We ran r2SCAN on HSE06 geometries on a silicon–nitrogen defect pair (SiIn–NO) in bixbyite In2O3 (charge +3, spin 1/2, on the In site with 6 O at a mean 2.19 Å, about C1 symmetry, nucleus: In with 6 O at 2.12 to 2.31 Å, 3.21 Å from the atom with the most spin) (remark: the isotropic part lacks core polarization) and found that its ¹¹⁵In isotropic hyperfine constant is 89.5 MHz and its axial hyperfine parameter b for indium-115 (with A∥ = a + 2b) is 6.64 MHz.